Simulation summary

| Compound | System | Theory | Remark | d$_{min}$(Ru–Al) [Å] | Distance from Ru to its farthest bonded Al neighbor [Å] | Ru-Ru bond length (min) [Å] | Longest Ru–Ru bond length [Å] | Substrate–adsorbate bond distance d(Ru–C) [Å] |
|---|---|---|---|---|---|---|---|---|
| bare RuAl(110) | surface Ru atom (bonded to 6 Al and 4 Ru, and to C of the adsorbate; level with the adsorbate-free surface's top heavy atom) beside intact adsorbed COS, coverage 1.00 per nm² | r2SCAN+rVV10 | at best metastable, as a reacted form is lower | 2.57 | 2.72 | 2.91 | 2.97 | 1.98 |